With r²SCAN+U, we obtain for potassium iron molybdenum oxide (KFeMoO5) in #46 a density ρ of 3.43 g/cm³ and a decomposition energy (negative if stable) of 135 meV atom⁻¹.